First-principles data

When an O vacancy in amorphous InGaZnO4 of low density (5.24 g/cm³) (168-atom sample no. 3) is calculated with r2SCAN + transition-state theory (remark: a learned potential made the glass; not checked against measurements; corrected for the glass's own relaxation), the log10 defect diffusivity (cm²/s), 100 °C, E$_F$ at conduction band minimum, trapping at q = 0 is -21.2, the log10 defect diffusivity (cm²/s), 200 °C, E$_F$ at conduction band minimum, trapping at q = 0 is -16.5, the log10 defect diffusivity (cm²/s), 300 °C, E$_F$ at conduction band minimum, trapping at q = 0 is -13.5 and the log10 defect diffusivity (cm²/s), 400 °C, E$_F$ at conduction band minimum, trapping at q = 0 is -11.4.

We ran HISS + transition-state theory with r2SCAN prefactors on V_O in a-In-Ga-O (In:Ga = 1:5) (realization no. 4 of the 180-atom cell) (remark: a learned potential made the glass; not checked against measurements; corrected for the glass's own relaxation) and found that its log10 D (cm²/s) at 100 °C, q = +2 is -20.0, its log10 D (cm²/s) at 200 °C, q = +2 is -15.9, its log10 D (cm²/s) at 300 °C, q = +2 is -13.3 and its log10 D (cm²/s) at 400 °C, q = +2 is -11.4.